Calculated properties

## GeZr2TiO8 in Cmm2
B3PW91 results
computed band gap: 4.12 eV

## Ba10CaLa in #139
PET-MAD-S 1.6 (machine-learned potential) results
ΔH_f: 0.06 eV per atom